Simulation summary

When a (11-20) slab of rhombohedral lithium molybdenum carbide (LiMoC2) (R-3m, no. 166) (9.2 Å thin film) is calculated with DFT-LDA, the density of states within about 0.2 eV of the Fermi level is 0.399 states/eV per atom.
We ran DFT (PBE) on a neutral oxygen-site vacancy (site 4 of 4) in monoclinic ordered LuTa0.5Nb0.5O4 (P2, no. 3) (24-atom host supercell) and found that its largest shift of a host atom is 0.209 Å.
We ran SCAN on Pb3Zr2TiO9 (Pm) and found that its computed widest gap near the Fermi level is 2.886 eV and its computed gap between filled and empty levels is 2.886 eV.
We ran optB88-vdW on orthorhombic HfZrCSi (Pmc2_1, no. 26) and found that its density of states within about 0.4 eV of the Fermi level is 0.294 states/eV per atom.